Calculated properties

When a Ga atom (bonded to 5 O; 3.26 Å from the defect) at an O vacancy (charge 0; the missing O was bonded to 3 Ga; nearest metals Ga at 1.5 Å, Ga at 1.6 Å, Ga at 2.1 Å, Ga at 3.3 Å and Ga at 3.4 Å) in amorphous oxide of In and Ga in the atomic ratio 1:5 is calculated with r²SCAN (remark: such values missed their lab check; a learned potential made the glass), the ⁷¹Ga quadrupolar coupling constant C_Q is -16.1 MHz and the EFG asymmetry parameter η is 0.46.
When a Ga atom (bonded to 4 O at 1.81 to 1.87 Å) (the 3rd highest in coupling of 3 such) in amorphous oxide of Ga and Zn in the atomic ratio 2:1 (pristine, quenched model 3) is calculated with r²SCAN (remark: such values missed their lab check; a learned potential made the glass), the ⁷¹Ga quadrupolar coupling constant C_Q is -14.5 MHz and the EFG asymmetry parameter η is 0.31.
When a Ga atom (bonded to 4 O; 2.96 Å from the defect) at interstitial H (charge -1; as H on metal; nearest metals Ga at 1.6 Å, Ga at 1.9 Å, Ga at 2.9 Å, Ga at 3.0 Å and Ga at 3.4 Å) in Ga₂O₃ in the amorphous phase is calculated with r²SCAN (remark: such values missed their lab check; a learned potential made the glass; usually not the lowest form at this charge; includes a lasting rearrangement of the glass), the ⁷¹Ga quadrupolar coupling constant C_Q is -20.5 MHz and the EFG asymmetry parameter η is 0.48.
When a Ga atom (bonded to 4 O at 1.81 to 1.89 Å) (the lower in coupling of 2 such) in amorphous oxide of Ga and Zn in the atomic ratio 1:1 (pristine, quenched model 6) is calculated with r²SCAN (remark: such values missed their lab check; a learned potential made the glass), the ⁷¹Ga quadrupolar coupling constant C_Q is -20.7 MHz and the EFG asymmetry parameter η is 0.27.
When a Ga atom (bonded to 4 O at 1.81 to 1.88 Å) (the 2nd highest in coupling of 4 such) in amorphous Ga-Zn oxide (Ga:Zn = 5:1) (defect-free, quenched sample 6) is calculated with HSE06 on r2SCAN geometries (remark: such values missed their lab check; a learned potential made the glass), the ⁷¹Ga quadrupolar coupling constant C_Q is 14.9 MHz.
We ran r²SCAN on a Ga atom (bonded to 5 O; 3.61 Å from the defect) at an O vacancy holding two H (charge 0; as two H on metals; the missing O was bonded to 2 In and 1 Ga; nearest metals Ga at 1.9 Å, Ga at 2.7 Å, In at 2.9 Å, Ga at 3.2 Å and In at 3.3 Å) in amorphous In-Ga oxide (In:Ga = 1:2) (remark: such values missed their lab check; a learned potential made the glass) and found that its ⁷¹Ga quadrupolar coupling constant C_Q is 23.1 MHz and its EFG asymmetry parameter η is 0.59.
When a Ga atom (bonded to 4 O at 1.83 to 1.89 Å) (the lower in coupling of 2 such) in amorphous In-Ga-Zn-O (In:Ga:Zn = 1:4:1) (pristine, quenched model 4) is calculated with r²SCAN (remark: such values missed their lab check; a learned potential made the glass), the ⁷¹Ga quadrupolar coupling constant C_Q is 12.0 MHz and the EFG asymmetry parameter η is 0.29.
We ran LAK on r2SCAN geometries on a Ga atom (bonded to 4 O; 3.07 Å from the defect) at an O vacancy with one H 2.0 Å away (charge -1; as H on metal; the missing O was bonded to 1 In and 2 Ga; the metals nearest to the vacant site are In at 1.5 Å, Ga at 2.0 Å, Ga at 2.6 Å, Zn at 3.3 Å and Ga at 3.4 Å) in amorphous In-Ga-Zn-O (In:Ga:Zn = 2:3:1) (remark: such values missed their lab check; a learned potential made the glass; it may ionize in a larger cell; metals trap two of the electrons, and in HSE06 such forms are almost never as stable as charge +1) and found that its ⁷¹Ga quadrupolar coupling constant C_Q is -20.7 MHz.